Simulation summary

formula	space group	system	functional	remark	result
amorphous gallium zinc oxide with an atomic Ga:Zn ratio of 5:1	-	Ga atom (bonded to 4 O; 3.91 Å from the defect) at interstitial H (charge -1; as H on metal; nearest metals Ga at 1.6 Å, Ga at 2.3 Å, Ga at 2.6 Å, Ga at 3.0 Å and Ga at 3.2 Å)	r2SCAN meta-GGA	not checked against measurements; a learned potential made the glass; usually not the lowest form at this charge; without the cell's charged background, about 0.2 eV higher per unit of positive charge; with the core hole its sign may differ	initial-state contribution to the Ga 1s binding energy shift from the average over Ga atoms in the defect-free film 0.24 eV; ΔEB(Ga 1s, initial state) with respect to the same site in the defect-free cell 0.08 eV
V_O with NH added near the interface between amorphous Al2O3 and β-Ga2O3(-201)	-	1.1 Å from interface 1 on the amorphous Al2O3 side	r2SCAN meta-GGA	one site in one model; the passivant doesn't stay bonded at the defect; not checked against measurements	Eb (positive if bound) relative to an isolated NH radical at fixed charge +1 5.45 eV
clean NiAl(110) surface	-	ordered monolayer of the sulfonic acid C4H10O3S (R-SO3H → RSO3* + ½ H2, R = butyl), grafting density 3.46 molecules/nm², 2 per simulation cell	r2SCAN+rVV10 on rev-vdW-DF2 geometries	this kind of calculation missed its lab check; such changes were mostly too negative	work function difference (coated minus uncoated) -0.79 eV
intermediate species in the vapor-phase ligand exchange of VCl4 with AlH(CH3)2 producing VHCl3 and Al(CH3)2Cl	-	spin doublet, holding both the reactant bond and the product bond	ωB97X-D3(BJ)	-	entropy change from the isolated reactants at 298 K and 1 bar -157.0 J/(mol K); bond length d_V–Al of the additional bond between the two reacting species 2.97 Å; MBO of the extra V–Al bond between the two reactants 0.22; net Hirshfeld charge on the first reactant moiety -0.09 e; excess of spin-up over spin-down electrons on the first reactant's atoms 1.03
amorphous indium gallium oxide with an atomic In:Ga ratio of 1:2	-	Ga atom (bonded to 4 O; 3.69 Å from the defect) at an O vacancy holding two H (charge +2; as one H on metal and a hydroxyl; the missing O was bonded to 2 In and 1 Ga; nearest metals Ga at 1.9 Å, In at 2.7 Å, Ga at 3.0 Å, Ga at 3.2 Å and In at 3.4 Å)	LAK on r2SCAN geometries	such values missed their lab check; a learned potential made the glass	gallium-71 quadrupolar coupling C_Q -16.1 MHz
ZrSiO4	I41/amd	Ir on Si's site	HSE06 hybrid DFT	-	closest iridium–oxygen distance, charge state -3 1.97 Å; magnitude of the Ir displacement from its lattice site for defect charge -3 0.98 Å; closest iridium–oxygen distance, charge state -4 1.97 Å; magnitude of the Ir displacement from its lattice site for defect charge -4 0.84 Å; closest iridium–oxygen distance, charge state -5 1.98 Å; magnitude of the Ir displacement from its lattice site for defect charge -5 0.92 Å
initially bare β-Si3N4(10-10), after replacing 0.8 N per nm² by 3 Br each	-	reaction N(surface) + 3 HBr(g) → 3 Br(surface) + NH3(g), 1.32 nm² cell	HSE06//r2SCAN+rVV10	not checked against measurements; a rebuilt layer, which a real surface needn't reach	average reaction energy from zero to this coverage -6.98 eV
the reaction RhCl(CO)2* → RhCl(CO)* + CO* on Rh(111) precovered with 11.9 Al per nm²	-	1.01 nm² cell	rev-vdW-DF2	the search may have missed a lower arrangement of the layer	d(Rh–C) at the transition state for the bond being cleaved 2.60 Å; magnitude of the imaginary frequency at the transition state in the rigid-slab approximation 66 1/cm; Bader charge on the adsorbate in the transition state (net) -2.69 e; change in forward activation energy on including zero-point energy -0.04 eV
amorphous 1:3:6 indium-gallium-zinc oxide	-	Zn atom (bonded to 4 O at 1.93 to 1.98 Å), quenched, defect-free, sample ID 6	r2SCAN with semicore states	such values missed their lab check; a learned potential made the glass	⁶⁷Zn quadrupolar coupling constant C_Q -16.3 MHz
HfSiO4	I41/amd	K on Hf's site	DD-RSH-CAM	-	(−2/−1) thermodynamic transition level above the valence band edge 2.27 eV; (−2/−1) thermodynamic transition level below the conduction band edge 6.62 eV; (−3/−2) thermodynamic transition level above the valence band edge 2.72 eV; (−3/−2) thermodynamic transition level below the conduction band edge 6.17 eV
amorphous indium zinc oxide with an atomic In:Zn ratio of 1:1	-	O atom (bonded to 3 In and 1 Zn; 2.92 Å from the defect) at an O vacancy holding one H (charge +1; as H on metal; the missing O was bonded to 2 In and 2 Zn; nearest metals Zn at 1.9 Å, In at 2.1 Å, In at 2.2 Å, Zn at 2.3 Å and Zn at 3.0 Å)	r2SCAN meta-GGA	such values missed their lab check; a learned potential made the glass	¹⁷O quadrupole coupling constant (C_Q) -1.86 MHz; ηQ 0.42
NiCl2* → NiCl* + Cl* on the Ni-terminated δ-Ni2Si(100) surface (b < a < c setting) with 5.7 I/nm² preadsorbed	-	in-plane cell area 1.05 nm²	rev-vdW-DF2	the barrier may be too low, as DFT didn't follow the whole path	d(Ni–Cl) at the transition state for the bond being cleaved 3.37 Å; magnitude of the imaginary frequency at the transition state in the rigid-slab approximation 50 1/cm; Bader charge on the adsorbate in the transition state (net) -0.95 e; change in forward activation energy on including zero-point energy 0.00 eV
zinc blende gallium(III) arsenide	F-43m, cubic	(O_{As} + B_{Ga}) complex, charge 0, spin 1/2, about C3v symmetry, nucleus: As with 1 B at 2.06 Å and 3 Ga at 2.47 to 2.49 Å, 2.06 Å from the atom with the most spin, mean of 3 alike	HSE06 hybrid DFT	this charge is never the stable one	quadrupole coupling constant e²qQ/h of ⁷⁵As 5.34 MHz; quadrupolar asymmetry parameter ηQ 0.27; spin density integrated over the atom's Voronoi cell 0.001 electrons; spin-up minus spin-down s occupation in the atom's PAW sphere -0.002 electrons; p contribution to the site's PAW-sphere spin magnetisation -0.019 electrons; d-projected spin magnetization within the atom's PAW sphere 0.009 electrons
β-carborundum	-	(V_{Si} + P_{Si}) complex, 3C polytype, charge -1, spin 1, about Cs symmetry, nucleus: C with 3 Si at 1.82 to 1.83 Å, 3.32 Å from the atom with the most spin	DD-PBE0 on HSE06 geometries	-	isotropic ¹³C hyperfine coupling constant 60.2 MHz; dipolar ¹³C hyperfine coupling constant T (A∥ = a_iso + 2T) 22.0 MHz; spin density integrated over the atom's Voronoi cell 0.503 electrons
elementary step Al(CH3)BrCl* → Al(CH3)Br* + Cl* on D0₂₃-type ZrAl3(110) with Al termination	-	-	harmonic transition-state theory on optB88-vdW//rev-vdW-DF2	the same calculation in rev-vdW-DF2 missed its lab check on barriers	log10 of the forward rate constant in s⁻¹ at 200 °C 10.9; log10 of the forward rate constant in s⁻¹ at 300 °C 11.2; log10 of the forward rate constant in s⁻¹ at 400 °C 11.4; log10 of the reverse rate constant in s⁻¹ at 300 °C, per site at unit coverages 11.2; base-10 logarithm of the reactive sticking coefficient at 300 °C 0.0
Al diffusion along the Σ11 symmetric tilt grain boundary of fcc Ir with boundary plane (113) and tilt axis [1-10]	-	-	r2SCAN meta-GGA	this method missed its lab check	relative stability of substitutional Al (energy above the lowest-energy Al state there) 0.00 eV; substitutional aluminum–iridium vacancy pair energy relative to the most stable aluminum state there 1.34 eV
hydroxylated monoclinic ZrO2(-111), with 4.5 bridging OH per nm²	-	reaction O-H* + Zr(MeCp)2Me(OMe) → O-Zr(MeCp)2Me* + MeOH (first ligand exchange), 1.33 nm² cell	transition-state theory on r2SCAN+rVV10	this method missed its lab check on barriers; a higher saddle may lie on the way; the products lie above the transition state	base-10 log of the elementary-step rate constant, in s⁻¹, from the adsorbed initial state at 100 °C 5.4; base-10 log of the elementary-step rate constant, in s⁻¹, from the adsorbed initial state at 200 °C 7.1; base-10 log of the elementary-step rate constant, in s⁻¹, from the adsorbed initial state at 300 °C 8.2; base-10 log of the elementary-step rate constant, in s⁻¹, from the adsorbed initial state at 400 °C 9.0
adsorbate-free β-Ga2O3(010)	-	C atom (bonded to 3 H and Si; one of 3 alike) of intact adsorbed SiMe3Cl, coverage 0.73 × 10¹⁴ cm⁻²	r2SCAN ΔSCF on r2SCAN+rVV10 geometries	its lab check passed, but had no case like this; the surface is metastable, as it has a lower form; at best metastable, as a reacted form is lower	binding energy Eb of the carbon 1s level with respect to the vacuum level of the surface without adsorbates (calibrated to one measured line) 290.83 eV
bare Si(100), with buckled dimers (p(2×2))	-	band of the Hf-Cl stretch of Cl bonded to Hf (mixed with the motion of the slab's own bonds; the lower in wavenumber of 2 such; 2 modes per cell) at the reacting site after the step HfCl4 → HfCl3* + Cl*, 1.2 nm² cell	GGA-PBEsol	the product may have lower forms; less sure, as it couples to atoms that were held	intensity-weighted harmonic frequency ΣI_iω_i/ΣI_i 330 1/cm
amorphous 3:2:1 indium-gallium-zinc oxide	-	Ga atom (bonded to 5 O; 3.60 Å from the defect) at an O vacancy holding two H (charge 0; as two H on metals; the missing O was bonded to 2 In and 1 Ga; nearest metals Ga at 2.0 Å, In at 2.0 Å, In at 2.2 Å, Ga at 3.2 Å and Ga at 3.4 Å)	HSE06 on r2SCAN geometries	such values missed their lab check; a learned potential made the glass	gallium-71 quadrupolar coupling C_Q 18.0 MHz
aqueous Si(CH3)(NH2)2-NHSiH3 + H2F3⁻ reaction (Si–N cleavage, SiCN cluster model)	-	3 additional explicit H₂O, etchant at 1 mol L⁻¹, associative reaction path	ωB97M-V/C-PCM//B3LYP-D4	this method missed its lab check; the change with temperature is unreliable; probably overstates the barrier, as another protonated group would leave first; ωB97M-V's Si-N barriers are far below those from measured etch rates	common logarithm of the transition-state theory (TST) rate per bond per second in 1 molar etchant at 80 °C 6.2
C on Si's site near the interface of nitrided SiO2 on the polar faces of 4H-SiC	-	3.2 Å into the 4H-SiC from interface 1, the Si face, (0001), of 4H-SiC against nitrided SiO2, at a site bonded to 4 C	HSE06 hybrid DFT	one site in one model; this method missed its lab check	isotropic C-13 hyperfine coupling of the atom with the largest spin density, charge state -1 199.3 MHz
vitreous SnO2	-	one Kr atom, at one cell's bottleneck, in a ring of 5 Sn and 5 O atoms, centred 1.56 Å from the nearest atom of the undisturbed glass, closest contact Kr to O 2.45 Å	r2SCAN+rVV10	not checked against measurements; a learned potential made the glass; bonds of the glass change; a lower path may be missing	energy barrier for permeation from the gas phase to the highest saddle point on the most favourable path through the glass 5.97 eV; ETS − E_min for diffusion (TS: highest point of the easiest path through the glass, min: lowest-energy site) 3.55 eV; ΔZPE (permeation barrier) 0.03 eV
pentatitanium trisilicide	P63/mcm, hexagonal	V_Ti–Br complex, lowest-energy Ti site, Br coordinated by 5 Ti and 3 Si	r2SCAN meta-GGA	-	smallest ħω of the three localized Br modes in a rigid host lattice 16 meV; ħω_2 of Br in the frozen host (ω1 ≤ ω2 ≤ ω3) 27 meV; highest vibrational mode energy ħω of Br (host atoms fixed) 29 meV